Simulation summary

crystal	system	functional	remark	log10(k_des/s⁻¹) at 200 °C	log10(k_des/s⁻¹) at 300 °C	log10(k_des/s⁻¹) at 400 °C
SiI3N(CH3)2 on a tetragonal MoSi2(110) surface terminated by both Mo and Si atoms	-	detailed balance with unit sticking on RPBE//rev-vdW-DF2	the same calculation in rev-vdW-DF2 missed its lab check on binding energies	7.6	9.4	10.6
Si3H8 adsorbed on Ru/Si-terminated CsCl-type RuSi(110)	-	detailed balance with unit sticking on r2SCAN+rVV10//rev-vdW-DF2	the same calculation in rev-vdW-DF2 missed its lab check on binding energies; an adsorbate has partly split	-25.0	-17.3	-11.8
PF3* on Si-terminated Mo3Si(110)	-	detailed balance with unit sticking on rev-vdW-DF2	this method missed its lab check on binding energies	2.2	4.6	6.3
MoO2Br2* on Mo(111)	-	detailed balance with unit sticking on optB88-vdW//rev-vdW-DF2	the same calculation in rev-vdW-DF2 missed its lab check on binding energies	-48.4	-36.8	-28.7
NHNH* on Ru(10-15)	-	detailed balance with unit sticking on rev-vdW-DF2	this method missed its lab check on binding energies	-15.4	-9.6	-5.6
SiH3OC(CH3)(CHC(CH3)(O))/Co(0001)	-	detailed balance with unit sticking on r2SCAN+rVV10//rev-vdW-DF2	the same calculation in rev-vdW-DF2 missed its lab check on binding energies; a lower, chelated state may have been missed; some starts fell apart, so it may be short-lived	4.9	7.0	8.4
IrO2 adsorbed on Ir(111)	-	detailed balance with unit sticking on optB88-vdW//rev-vdW-DF2	the same calculation in rev-vdW-DF2 missed its lab check on binding energies	-25.2	-17.8	-12.6
Al(hfac)Cl2 adsorbed on Al-terminated θ-CuAl2(001)	hfac: hexafluoroacetylacetonate	detailed balance with unit sticking on r2SCAN+rVV10//rev-vdW-DF2	the same calculation in rev-vdW-DF2 missed its lab check on binding energies	-9.6	-4.7	-1.2